Simulation summary

Calculations on the point defect Mo_Al in Al1 O4 W1 (C2/m) (substituted fraction x = 1/8) with hybrid DFT (HSE06) (remark: doubtful: the cells may differ in a second way, such as a distortion that only some of them made, so their differences needn't come from the stated change) yield a computed widest gap near the Fermi level of 1.167 eV and a computed gap between filled and empty levels of 1.167 eV. With DFT (r2SCAN), we obtain for pyrite-type GeN2 (Pa-3) a computed widest gap near the Fermi level of 2.965 eV and a computed gap between filled and empty levels of 2.965 eV. With OFR2, we obtain for Ag1 Cr1 S4 Ti1 (P2/m) a computed widest gap near the Fermi level of 0.257 eV and a computed gap between filled and empty levels of 0.257 eV. With r²SCAN+rVV10, we obtain for K2PbO3 (Cmc21) a computed widest gap near the Fermi level of 1.822 eV and a computed gap between filled and empty levels of 1.822 eV.